Computed values

r2SCAN on r2SCAN+rVV10 geometries predicts that an unsupported (001) nanosheet comprising 2 cationic layers of t-HfO2 (P42/nmc) (H2O adsorbed on both surfaces at 2 per 25 Å² each, indexed to lattice parameters 3.6, 3.6 and 5.2 Å) (remark: the same calculation in r2SCAN+rVV10 missed its lab check; it may have no barrier to the lower form; only metastable) has a surface energy (mean of both faces, relative to the crystal and free H2O at 0 K) of 0.0 J m⁻².

HSE06 on r2SCAN geometries predicts that a Ga atom (bonded to 4 O; 3.86 Å from the defect) at an O vacancy holding one H (charge +1; as H on metal; the missing O was bonded to 3 Ga; nearest metals Ga at 1.9 Å, Ga at 2.2 Å, Ga at 2.2 Å, Ga at 3.2 Å and Ga at 3.4 Å) in amorphous Ga2O3 (a-Ga2O3) (remark: such values missed their lab check; a learned potential made the glass) has a ⁷¹Ga quadrupolar coupling constant C_Q of -32.6 MHz.

r2SCAN meta-GGA gives Tc on Si's site in β-Si3N4 [P63/m] (net spin 1 μB at charge 0 and 0 μB at charge -1) (remark: such energies were too low in their lab check) a vertical emission energy for recombination of a conduction band electron with the defect in charge state 0 of 1.73 eV, a vertical defect-to-conduction-band transition energy, initial charge -1 of 3.00 eV, a vertical emission energy for radiative hole capture at charge state -1 of 1.99 eV and a vertical optical transition energy for hole ionization at q = 0 of 3.26 eV.

DFT (PBEsol) gives Ti diffusion along the Σ7 (21-30)[0001] symmetric tilt grain boundary in hcp Ru (remark: the same calculation in r2SCAN missed its lab check; may depend on the cell's width) a diffusion activation energy along [0001], including any defect formation of 2.94 eV, an activation energy difference relative to bulk diffusion, along the easiest direction of -2.39 eV and a ΔQ + E_seg for the direction of lowest activation energy, with ΔQ = Q_gb − Q_bulk of -3.42 eV.

r2SCAN meta-GGA gives a Ga atom (bonded to 5 O; 2.44 Å from the defect) at interstitial H (charge +1; as a hydroxyl; nearest metals Zn at 2.3 Å, Ga at 2.4 Å, Zn at 2.8 Å, Ga at 3.0 Å and Ga at 3.1 Å) in amorphous Ga-Zn oxide (Ga:Zn = 2:1) (remark: not checked against measurements; a learned potential made the glass; without the cell's charged background, about 0.2 eV higher per unit of positive charge; with the core hole its sign may differ) a Ga 1s XPS binding energy shift (initial-state approximation) referenced to the mean of all Ga sites in the defect-free film of -0.02 eV and an initial-state contribution to the Ga 1s binding energy shift, referenced to the same atom with no defect present of 0.02 eV.

r2SCAN meta-GGA gives Mn migration by the interstitial mechanism in TiB2 [P6/mmm] a Bader atomic charge of manganese in the transition-state configuration of -0.13 e, a transition-state manganese magnetic moment of 0.33 μB, a relaxation volume at the saddle point of 16.9 Å^3, a minimum Mn-Ti distance at the transition state of 1.85 angstrom and a minimum Mn-B distance at the transition state of 1.88 angstrom.

LAK on r2SCAN geometries gives an O atom (bonded to 3 Ga; 2.92 Å from the defect) at an O vacancy (charge 0; the missing O was bonded to 1 In and 2 Ga; nearest metals Ga at 1.3 Å, Ga at 1.8 Å, In at 2.4 Å, Ga at 3.3 Å and Ga at 3.6 Å) in amorphous InGaO_x (In/Ga = 1/5) (remark: such values missed their lab check; a learned potential made the glass) a C_Q (e²qQ/h) of ¹⁷O of 5.38 MHz.

LAK with a full core hole on r2SCAN geometries gives an O atom (of a hydroxyl; neighbours Ga at 1.92 Å (which has 5 O), Ga at 1.95 Å (4 O); H at 0.989 Å; 0.99 Å from the defect) at interstitial H (charge +1; as a hydroxyl; nearest metals Ga at 2.4 Å, Ga at 2.4 Å, Ga at 2.4 Å, Ga at 2.5 Å and Ga at 2.9 Å) in amorphous GaZnO_x (Ga/Zn = 5/1) (1 eV smearing, energy calibration from the experimental ZnO peak position) (remark: not checked against measurements; a learned potential made the glass) a X-ray absorption cross section at the single peak of the oxygen K edge of 1.55 Mb.

r2SCAN on HSE06 geometries predicts that zirconium-site silicon complexed with zirconium-site titanium in monoclinic zirconium oxide [P2_1/c] (charge +1, spin 1/2, about C1 symmetry, nucleus: Zr with 7 O at 2.04 to 2.27 Å, 2.24 Å from the atom with the most spin) (remark: a lower, rearranged state exists) has a C_Q(⁹¹Zr) of 19.0 MHz and a ∫(ρ↑ − ρ↓) dV over the atom's Voronoi cell of -0.004 electrons.

PBEsol on HSE06 geometries predicts that interstitial O (charge 0; 0.4 Å into the amorphous In3GaZn2O8 from the interface; nearest its centre are O at 0.0 Å, O at 1.5 Å and Zn at 2.1 Å) in a stack of amorphous HfO2 film on amorphous In3GaZn2O8 (remark: atoms' shifts narrowly missed their lab check; one small model of the interface) has an initial-state shift in the 1s binding energy of one oxygen atom caused by the defect centered 1.5 Å away of 2.05 eV, a defect-induced chemical shift of the zinc 2p binding energy (initial state, one atom, lower-valued of 2 environments at 2.1 Å from the defect centre) of -0.33 eV, a defect-induced initial-state Zn 2p binding-energy shift for one atom 2.1 Å from the defect center (higher-valued of 2 site types at that distance) of 0.14 eV, an initial-state shift in the 4f binding energy of one hafnium atom caused by the defect centered 2.2 Å away of 0.05 eV, an initial-state shift in the 1s binding energy of one oxygen atom caused by the defect centered 2.6 Å away of -0.02 eV and a defect-induced O 1s BE shift without final-state effects (one atom 2.8 Å from the defect center, 3rd highest signed value of the 3 site types there) of -0.19 eV.

DFT (PBEsol) predicts that diffusion of the pair of substitutional B and a vacancy on Si sites along the (011) twin boundary in MnP-type NiSi (remark: not checked against measurements) has a migration energy along [100] of 1.23 eV, a migration energy along [01-1] of 0.95 eV, a lowest activation energy for migration along the boundary minus that in the bulk of 0.03 eV and a migration barrier in the easiest direction minus the bulk's, plus the segregation energy of -0.46 eV.

RPBE gives an isolated Fe adatom on W(211) (remark: the same calculation in r2SCAN+rVV10 missed its lab check on barriers) an E_d (hopping, easiest direction) of 0.511 eV, an E_d (hopping, second easiest direction) of 1.415 eV and an energy barrier for the exchange mechanism with a surface atom of 1.856 eV.

HSE06-D3(BJ)//r2SCAN+rVV10 gives the reaction SiH2Cl2(g) → SiHCl2* + H* (dissociative adsorption; SiHCl2 goes to the B atom and H to the Ge atom) at the two atoms of one dimer (bare Ge and bare B) on clean (001) surface of germanium with 2×1 periodicity (periodic surface cell, 2.56 nm²) (remark: not checked against measurements) an energy of reaction from isolated reactants to product, at the best site identified of -2.33 eV.

r2SCAN on HSE06 geometries predicts that gallium-site cadmium complexed with gallium-site germanium in hexagonal gallium mononitride (charge +1, spin 1/2, about C1 symmetry, nucleus: Ge with 4 N at 1.83 to 1.89 Å, part of the defect, 3.92 Å from the atom with the most spin) (remark: the isotropic part lacks core polarization) has an isotropic ⁷³Ge hyperfine constant of 0.94 MHz and a uniaxial part (A∥ − A_iso)/2 of the Ge-73 hyperfine tensor of -0.02 MHz.

r2SCAN meta-GGA predicts that trigermanium tetranitride [P6_3/m] (β-Si3N4 prototype, stretched along [10-10] with all other strains free to relax) has a length of the most stretched Ge–N bond at 0% tensile strain of 1.849 angstrom, a length of the most stretched Ge–N bond at 1% tensile strain of 1.854 angstrom, a length of the most stretched Ge–N bond at 2.5% tensile strain of 1.865 angstrom, a length of the most stretched Ge–N bond at 5% tensile strain of 1.885 angstrom, a length of the most stretched Ge–N bond at 7.5% tensile strain of 1.908 angstrom and a length of the most stretched Ge–N bond at 10% tensile strain of 1.937 angstrom.

HSE06 ΔSCF on r2SCAN geometries predicts that a Zn atom (neighbours O at 1.84, 1.85 and 1.99 Å; nearest metal Ga at 2.96 Å; 2.58 Å from the defect) at an O vacancy (charge +2; the missing O was bonded to 2 Ga and 1 Zn; nearest metals Zn at 2.6 Å, Ga at 2.9 Å, Ga at 3.0 Å, Zn at 3.1 Å and Zn at 3.2 Å) in non-crystalline In–Ga–Zn oxide with [In]:[Ga]:[Zn] = 1:1:2 (remark: not checked against measurements; a learned potential made the glass; includes a lasting rearrangement of the glass; without the cell's charged background, about 0.2 eV higher per unit of positive charge) has a ΔE_B(Zn 2p) with respect to the pristine-film Zn average of 0.73 eV.

r2SCAN+rVV10 gives the reaction OH(surface) + 1/2 F2(g) → F(surface) + 1/2 O2(g) + 1/2 H2(g) on Ge(100)-(2×1) slab, one OH plus one H per dimer, every OH on the same row side, after F substitution of 0.8 OH per square nanometre (1.28 nm^2 surface supercell) (remark: this method missed its lab check on metals) an average reaction energy from zero to this coverage of -0.62 eV.

r2SCAN ΔSCF on r2SCAN+rVV10 geometries gives a Si atom (in H5O3Si2; bonded to H, O and Si, and to O of the surface) of the adsorbed product of the step O-SiH2(SiH3)* + O3 → O-SiH(SiH3)(OOOH)* (earlier: Si3H8 binds at O-H and loses SiH3 as SiH4) on α-cristobalite SiO2(101) with 4.9 single silanols per nm² (coverage 0.61 per nm²) (remark: its lab check passed, but had no case like this; the product may have lower forms) a Si 2p3/2 core ionization energy (relative to the vacuum level of the surface with no adsorbate, calibrated using one experimental peak) of 107.32 eV, a Si 2p3/2 relative binding energy (substrate line set to zero) of -1.33 eV, an initial-state Si 2p3/2 chemical shift referenced to the substrate signal of -0.94 eV and a final-state term of ΔE_B(Si 2p3/2) relative to the substrate peak of -0.39 eV.

HSE06-D3(BJ)//r2SCAN+rVV10 gives the etch reaction LaCl3(s) + 2 NH3(g) → LaCl(NH2)2(g) + 2 HCl(g) of LaCl3 (bulk) [P63/m] (remark: only r2SCAN+rVV10 has a lab check's verdict) an energy change of the overall reaction per etched atom of 6.54 eV.

PBEsol on HSE06 geometries gives silicon-site arsenic complexed with silicon-site beryllium in 4H-carborundum [P6_3mc] (4H polytype, charge 0, spin 1/2, on the hexagonal site of Si and the quasi-cubic site of Si, about C1 symmetry, nucleus: Si with 4 C at 1.86 to 1.90 Å, 1.86 Å from the atom with the most spin, the 3rd highest in isotropic coupling's size of 3 such) a ∫(ρ↑ − ρ↓) dV over the atom's Voronoi cell of 0.007 electrons.

r2SCAN meta-GGA predicts that zirconium-site tungsten in ordered Hf0.5Zr0.5O2 [Cmmm] (remark: the spin is unsure) has an unpaired electron number in the q = -3 state of 1.

RPBE ΔSCF on r2SCAN+rVV10 geometries gives a C atom (bonded to O and W; one of 4 alike) of intact adsorbed W(CO)6 on clean c-TaN(100) with a distorted structure (at a coverage of 0.65/nm²) (remark: its lab check passed, but had no case like this; the thin slab distorts; the surface is metastable, as it has a lower form; a lower magnetic state wasn't used; the slab is probably too thin, so it may be 0.4 eV off) a C 1s BE (vs. E_F, one-point calibration to experiment) of 285.99 eV.

r2SCAN-D4//ωB97X-D3(BJ) predicts that the gas-phase dissociative electron attachment e⁻ + P(NEt2)2(OH) → P(NEt2)(OH) + NEt2⁻ (remark: not checked against measurements) has a reaction threshold energy from thermochemistry at 0 K of 2.10 eV.

r2SCAN meta-GGA predicts that antipolar orthorhombic (Pbca) ZrO2 with Sc on 9.38% of the cation sites and V on 9.38% of the cation sites (stress-free, one quasi-random Zr26Sc3V3O64 cell) (remark: not checked against measurements) has a shortest lattice parameter of the pseudocubic cell of 5.002 angstrom, an intermediate pseudocubic lattice parameter of 5.070 angstrom and a longest pseudocubic lattice parameter of 5.233 angstrom.

rev-vdW-DF2 gives CH3CH2CH2CH3 on the (101) face of Al/Cu-terminated θ-CuAl2 (remark: this method missed its lab check) an adsorption energy (negative values indicate binding) of -0.34 eV and an energy of formation from CH4(g) and H2(g) of 1.62 eV.

ωB97M-V/SMD//B3LYP-D4 predicts that SiF3-NHSiH3 + H3O⁺ (aq), TS3 of acid hydrolysis of Si-N, silicon nitride cluster model (1 further explicit water, etchant at 1 mol/L, associative path; at this point: Si-N breaks and 2 H transfers) has a Wiberg bond index of the Si–N bond to the leaving group of 0.07, an IAO-derived charge of the silicon center of 2.14 e and an IAO partial charge of the leaving nitrogen atom of -1.02 e.

optB88-vdW//rev-vdW-DF2 predicts that the dissociation of adsorbed SiH2I2 into adsorbed SiHI2 and H on CO-precovered Co/Si-terminated CoSi(100) (3.4 CO/nm²) (cell cross-section 1.17 nm^2) (remark: the same calculation in rev-vdW-DF2 missed its lab check on clean surfaces' barriers; the clean surface's value is doubtful) has a coverage-induced shift of the transition-state energy from its clean-surface value, both relative to the gas phase of -0.23 eV.

r2SCAN on r2SCAN+rVV10 geometries gives reacted Cl2 (split into 2 × Cl (on Ta)) on bare Ta(110) surface (at a coverage of 0.81/nm²) (remark: other products may be lower) an adsorbate-modified work function of 4.66 eV.

DD-PBE0 on HSE06 geometries predicts that gallium-site platinum in cubic gallium monoarsenide (charge +1, spin 1, about Cs symmetry, nucleus: As with 1 Pt at 2.44 Å and 3 Ga at 2.47 to 2.48 Å, 2.44 Å from the atom with the most spin) (remark: the ground state is unsure; sensitive to the k-mesh) has a ⁷⁵As NQCC of 27.4 MHz and a ∫(ρ↑ − ρ↓) dV over the atom's Voronoi cell of 0.233 electrons.

r2SCAN-D4//ωB97X-D3(BJ) predicts that the gas-phase formation of Ta(CH3)3ClI and HCl from Ta(CH3)3Cl2 and HI by protonolysis (remark: the same calculation in ωB97M-V missed its lab check on transition metals' reaction enthalpies) has an enthalpy of reaction at 298 K of 26.9 kJ/mol.

BEEF-vdW on rev-vdW-DF2 geometries predicts that an ordered monolayer of the thiol C8H18S (R-SH → RS* + ½ H2, R = octyl) on clean copper (110) surface (1-molecule cell, 5.58 molecules/nm²) (remark: not checked against measurements) has a φ (uncoated substrate) of 4.64 eV.

TASK on r2SCAN+rVV10 geometries predicts that γ-InSe (R3m) with Zn on 3.12% of the In sites (5.3×10²⁰ cm⁻³) (bulk layered crystal, periodic array of neutral dopants, site beside 3 Se and 1 In (in its layer's lower half, along z), at the undoped r2SCAN+rVV10 lattice, site symmetry 3m, no spin-orbit coupling) (remark: not checked against measurements; another form is close in energy, and other methods may prefer it) has a free holes per dopant of 1.